Calculated properties

Task: estimate the r2SCAN+rVV10 result for one Nb atom on free-standing pristine monolayer 1T-SnS2 (at its deepest site).
Answer: distance of the atom from the monolayer mid-plane 0.35 Å, Nb Bader charge 1.86 e, Hirshfeld atomic spin moment, Nb 0.50 Bohr magnetons, total spin moment M_tot 1 Bohr magnetons and closest Nb–S distance 2.37 Å